According to DFT-PBEsol, rhombohedral MgZnW2O6 (space group R3) has a density of states N(E) averaged over approximately EF ± 0.2 eV of 0.503 states/eV per atom.
In experiments on MgSiN2 (Pna21), the band gap is 5.6 eV (X-ray emission and absorption). According to HSE06@PBE, rhombohedral MgSiN2 (magnesium silicon nitride) (space group R-3m) has a calculated bandgap energy of 5.7 eV.
At the PBE+D3(BJ) level, PVSe4 (space group P-6m2) shows an enthalpy of formation of -0.2 eV per atom.
At the DFT-HSE06 level, rhombohedral HgB2TiO6 (space group R-3) ((0001) plane strained biaxially by +1.5%) shows a calculated smallest direct gap of 4.078 eV.
At the DFT (LDA) level, tetragonal Sr2ZrSnO6 (space group P4/mmm) shows an electron effective mass m* of 0.37 m0.
According to SevenNet-0 (machine-learned potential), trigonal Au3Cu5Sb8 (space group P-3m1) has an elastic tensor component C44 of 11.48 GPa, a Poisson's ratio (Hill) of 0.431, a speed of sound (longitudinal, polycrystalline) of 3.269 km/s, a transverse elastic wave velocity in the polycrystal of 1.138 km/s and a θD from the mean sound velocity of 139.0 K.
According to DFT-PBEsol, tetragonal ZrGeO4 (zirconium germanate) (space group I-4m2) has a length of lattice vector a of 3.819 angstrom, a c-axis lattice parameter of 10.25 angstrom, a theoretical density of 5.062 g cm⁻³, a mean distance to the closest neighbouring atom of 1.931 angstrom, a shortest O–X distance (X in the first shell) of 1.888 angstrom and a maximum first-shell bond length around oxygen of 2.429 angstrom.
At the DFT-PBE level, monoclinic FeCoNi2B4 (space group Pm) (uniaxial strain ε = -2.4% along [100]) shows a maximum first-shell bond length around boron of 1.812 angstrom and a ⟨ε⊥⟩ of 0.806 %.
At the DFT-PBEsol level, Sc2YLuO6 (space group P3m1) shows an enthalpy of formation of -3.6 eV per atom.
At the DFT-PBEsol level, wurtzite SiGe shows a ΔE relative to Cm of 5.74 meV atom⁻¹.
At the DFT (LDA) level, Ba2CaTi3O9 (space group P4/mmm) (+0.5% biaxial strain in the (001) plane) shows a calculated smallest direct gap of 1.901 eV.
At the PBE0@PBE level, rhombohedral LiInHf2O6 (space group R3) (uniaxial strain ε = -2% along [0001]) shows a calculated smallest direct gap of 6.678 eV.
At the DFT-PBE level, NiPt5GeSi5 (space group Pm) shows a density of states N(E) averaged over approximately EF ± 0.4 eV of 0.232 states/eV per atom.
According to DFT-PBEsol, tetragonal Pb2ZrNbO6 (space group P4/mmm) has a V/N of 14 Å3/atom.
At the Stillinger-Weber (force field) level, Hg2SeTe (space group P-4m2) (-3% uniaxial strain along [001]) (remark: without LO-TO splitting) shows a highest Γ-point phonon frequency of 205 cm⁻¹.
According to HSE06@PBE, orthorhombic Y3NbO7 (space group Cmmm) (under an applied pressure of 20 GPa) has a calculated smallest direct gap of 4.768 eV.
At the PET-OMat-S (machine-learned potential) level, orthorhombic TaWGe2Si2 (space group Amm2) shows an enthalpy of formation of -0.2 eV per atom.
According to DFT-r2SCAN, Cd4SeTe3 (space group Cm) (+2.4% biaxial strain in the (100) plane) has a maximum first-shell bond length around tellurium of 2.894 angstrom and an ε⊥ (normal to the (100) plane) of -1.886 %.
According to DFT-r2SCAN, tetragonal Rb4K2Mn2O5 (space group P42/mnm) has a magnetization M of 0.0 μB per atom.
At the MACE-MPA-0 (machine-learned potential) level, orthorhombic Au3Ag3Sn2 (space group Amm2) shows an enthalpy of formation of -0.1 eV per atom.
At the DFT-HSE06 level, cubic Cs3ScI6 (space group Fm-3m) shows a calculated bandgap energy of 3.7 eV.
According to DFT-PBE, pyrite-type palladium disulfide has a density of states N(E) averaged over approximately EF ± 0.4 eV of 0.572 states/eV per atom.
At the DFT-PBE level, tetragonal Ta2NbCo9 (space group P4/mmm) (under an applied pressure of 10 GPa) shows a V/N of 12 Å3/atom.
According to HSE03, a 2D sheet of MgMnBr4 has a CBM depth below vacuum of 3.0 eV.
According to SevenNet-l3i5 (machine-learned potential), cubic Pb2SrHfO6 (space group Fm-3m) has a lowest zone-centre optic mode frequency (negative when imaginary) of -213.6 cm⁻¹.
At the DFT-PBE level, Mn2PI (space group P-6m2) (remark: not the ground state) shows a density of states N(E) averaged over approximately EF ± 0.2 eV of 0.743 states/eV per atom, a ⟨vF⟩ of 2.824 10⁵ m/s, a spin polarization near the Fermi level of -4.22 % and a largest on-site spin moment of 3.605 Bohr magnetons.
According to DFT-PBE, BaSrZr2O6 (space group P4/mmm) has an enthalpy of formation of -3.3 eV per atom.
At the DFT-PBE level, tetragonal Nb2V2GeSi (space group P4mm) (remark: doubtful: it includes the strain energy of another functional's geometry) shows an enthalpy of formation of -0.5 eV per atom.
According to GW (G0W0@PBE), B2NP (space group R3m) (+3% biaxial strain in the (0001) plane) has a calculated smallest direct gap of 2.188 eV.
At the r2SCAN+D3(BJ) level, orthorhombic KGe3P3 (space group Pmc21) shows a calculated bandgap energy of 1.2 eV.
According to PBE+D3(BJ), trigonal ZrPtSSe3 (space group P3m1) has a calculated bandgap energy of 0.0 eV.
According to PET-OMat-S (machine-learned potential), OsTcO6 (space group P4/mmm) has a V/N of 13 Å3/atom.